Calculated properties

Q: What does HSE06 give for gallium interstitial close to the amorphous Al2O3/amorphous InGa3Zn2O8 interface (within amorphous Al2O3, 5.2 Å off interface 2, attached to 4 O in charge state q = +3, to 1 O in charge state q = +1) (remark: one site in one model; one charge is only metastable; this method missed its lab check; includes rebonding)?
A: The vertical level above valence band of amorphous InGa3Zn2O8 (charge +2 to +3) is 1.36 eV, the relaxation energy after the vertical transition (charge +2 to +3) is 2.23 eV and the mass-weighted displacement ΔQ between the charge states (+3/+2) is 9.1 amu^½ Å.